{"compound": "α-Al2O3", "space_group": "R-3c", "system": "Pd on Al's site, charge 0, spin 1/2, about C1 symmetry, nucleus: O with 3 Al at 1.83 to 1.97 Å and 1 Pd at 1.98 Å, 1.98 Å from the atom with the most spin", "method": "PBEsol on HSE06 geometries", "a_iso(¹⁷O) [MHz]": -12.9, "axial component of the ¹⁷O hyperfine tensor, (A∥ − A_iso)/2 [MHz]": -3.80, "electric quadrupole interaction constant eQV_zz/h of O-17 [MHz]": -4.77, "Voronoi spin population of the atom [electrons]": 0.019}
{"compound": "wurtzite ZnO", "space_group": "P63mc", "system": "Tc on Zn's site, charge +1, spin 2, about Cs symmetry, nucleus: O with 3 Zn at 1.95 to 2.03 Å and 1 Tc at 2.05 Å, 2.05 Å from the atom with the most spin, mean of 2 alike", "method": "HSE", "a_iso(¹⁷O) [MHz]": -8.58, "axial component of the ¹⁷O hyperfine tensor, (A∥ − A_iso)/2 [MHz]": 1.18, "electric quadrupole interaction constant eQV_zz/h of O-17 [MHz]": 0.92, "asymmetry parameter of the electric-field-gradient (EFG) tensor": 0.09, "Voronoi spin population of the atom [electrons]": 0.153, "s-orbital spin population in the atom's PAW sphere [electrons]": 0.004}
{"compound": "zircon (ZrSiO₄)", "system": "La atom occupying a Zr lattice site neighboring an O vacancy (La_Zr–V_O), charge -2, spin 1/2, about Cs symmetry, nucleus: O with 1 Si at 1.62 Å, 1 Zr at 2.10 Å and 1 La at 2.47 Å, 5.19 Å from the atom with the most spin, mean of 2 alike", "method": "PBEsol on HSE06 geometries", "a_iso(¹⁷O) [MHz]": -5.76, "axial component of the ¹⁷O hyperfine tensor, (A∥ − A_iso)/2 [MHz]": -0.86, "electric quadrupole interaction constant eQV_zz/h of O-17 [MHz]": -3.40, "Voronoi spin population of the atom [electrons]": 0.018}
{"compound": "hexagonal La₂O₃", "system": "Cr atom occupying a La lattice site (Cr_La), charge +1, spin 1, about C3v symmetry, nucleus: O with 1 Cr at 1.82 Å and 3 La at 2.40 to 2.41 Å, 1.82 Å from the atom with the most spin", "method": "PBEsol on HSE06 geometries", "a_iso(¹⁷O) [MHz]": 0.81, "axial component of the ¹⁷O hyperfine tensor, (A∥ − A_iso)/2 [MHz]": 4.88, "electric quadrupole interaction constant eQV_zz/h of O-17 [MHz]": -3.83, "Voronoi spin population of the atom [electrons]": 0.070}
{"compound": "cubic Y2O3", "space_group": "Ia-3", "system": "F on O's site next to a vacancy of O, charge 0, spin 1/2, about C1 symmetry, nucleus: O with 4 Y at 2.22 to 2.32 Å, 4.41 Å from the atom with the most spin", "method": "r2SCAN on HSE06 geometries", "remark": "in a test radical the isotropic part was over 25% off the all-electron value", "a_iso(¹⁷O) [MHz]": -12.7, "axial component of the ¹⁷O hyperfine tensor, (A∥ − A_iso)/2 [MHz]": -2.34}
{"compound": "quartz (SiO₂)", "space_group": "P3₂21", "system": "N atom occupying an O lattice site neighboring a S atom occupying an O lattice site (N_O–S_O), charge 0, spin 1/2, about C1 symmetry, nucleus: O with 2 Si at 1.60 to 1.61 Å, 5.37 Å from the atom with the most spin", "method": "HSE", "a_iso(¹⁷O) [MHz]": -2.39, "axial component of the ¹⁷O hyperfine tensor, (A∥ − A_iso)/2 [MHz]": -1.44, "electric quadrupole interaction constant eQV_zz/h of O-17 [MHz]": -5.40, "asymmetry parameter of the electric-field-gradient (EFG) tensor": 0.24, "Voronoi spin population of the atom [electrons]": 0.008, "PAW-sphere p spin population of the atom [electrons]": 0.006}
{"compound": "rutile (TiO₂)", "system": "Al atom occupying a Ti lattice site neighboring a F atom occupying an O lattice site (Al_Ti–F_O), charge +1, spin 1/2, about C1 symmetry, nucleus: O with 3 Ti at 1.90 to 2.01 Å, 2.79 Å from the atom with the most spin, mean of 2 alike", "method": "HSE", "a_iso(¹⁷O) [MHz]": -4.72, "axial component of the ¹⁷O hyperfine tensor, (A∥ − A_iso)/2 [MHz]": -3.76, "electric quadrupole interaction constant eQV_zz/h of O-17 [MHz]": 1.71, "asymmetry parameter of the electric-field-gradient (EFG) tensor": 0.89, "Voronoi spin population of the atom [electrons]": 0.020, "s-orbital spin population in the atom's PAW sphere [electrons]": 0.001}
{"compound": "monoclinic HfO2", "space_group": "P21/c", "system": "S on O's site next to interstitial H, charge 0, spin 1/2, on the O site with 3 Hf at a mean 2.08 Å, about C1 symmetry, nucleus: O with 3 Hf at 2.05 to 2.11 Å and 1 H at 2.31 Å, 2.31 Å from the atom with the most spin", "method": "HSE", "remark": "this charge is never the stable one", "a_iso(¹⁷O) [MHz]": -5.12, "axial component of the ¹⁷O hyperfine tensor, (A∥ − A_iso)/2 [MHz]": -2.87, "electric quadrupole interaction constant eQV_zz/h of O-17 [MHz]": -0.89, "asymmetry parameter of the electric-field-gradient (EFG) tensor": 0.64, "Voronoi spin population of the atom [electrons]": 0.018, "s-orbital spin population in the atom's PAW sphere [electrons]": 0.001}
{"compound": "ZrHfO₄", "space_group": "Pc", "system": "La atom occupying a Zr lattice site neighboring H in an interstitial position (La_Zr–Hᵢ), polar orthorhombic phase, Hf and Zr in alternate (001) planes, charge +1, spin 1/2, about C1 symmetry, nucleus: O with 1 O at 2.07 Å, 2 Hf at 2.19 to 2.34 Å and 2 Zr at 2.22 to 2.26 Å, 2.07 Å from the atom with the most spin", "method": "PBEsol on HSE06 geometries", "remark": "a lower, rearranged state exists", "a_iso(¹⁷O) [MHz]": -50.2, "axial component of the ¹⁷O hyperfine tensor, (A∥ − A_iso)/2 [MHz]": -57.2, "electric quadrupole interaction constant eQV_zz/h of O-17 [MHz]": -5.37, "Voronoi spin population of the atom [electrons]": 0.362}
{"compound": "Si2N2O", "space_group": "Cmc21", "system": "vanadium (V, which isn't a vacancy) on Si's site, charge -2, spin 3/2, about C1 symmetry, nucleus: O with 1 Si at 1.57 Å and 1 V at 1.92 Å, 1.92 Å from the atom with the most spin", "method": "r2SCAN on HSE06 geometries", "remark": "in a test radical the isotropic part was over 25% off the all-electron value", "a_iso(¹⁷O) [MHz]": 2.01, "axial component of the ¹⁷O hyperfine tensor, (A∥ − A_iso)/2 [MHz]": -1.16}
{"compound": "rutile SnO₂", "space_group": "P4₂/mnm", "system": "Cr atom occupying a Sn lattice site (Cr_Sn), charge -1, spin 3/2, about D2h symmetry, nucleus: O with 3 Sn at 2.06 to 2.07 Å, 4.27 Å from the atom with the most spin, mean of 8 alike", "method": "r2SCAN on HSE06 geometries", "remark": "in a test radical the isotropic part was over 25% off the all-electron value", "a_iso(¹⁷O) [MHz]": -0.41, "axial component of the ¹⁷O hyperfine tensor, (A∥ − A_iso)/2 [MHz]": -0.16}
{"compound": "cubic In₂O₃", "system": "Se atom occupying an O lattice site (Se_O), charge +1, spin 1/2, about C1 symmetry, nucleus: O with 4 In at 2.17 to 2.26 Å, 3.31 Å from the atom with the most spin", "method": "DD-PBE0 on HSE06 geometries", "remark": "this charge is never the stable one", "a_iso(¹⁷O) [MHz]": -16.0, "axial component of the ¹⁷O hyperfine tensor, (A∥ − A_iso)/2 [MHz]": -6.04, "electric quadrupole interaction constant eQV_zz/h of O-17 [MHz]": 2.27, "Voronoi spin population of the atom [electrons]": 0.037}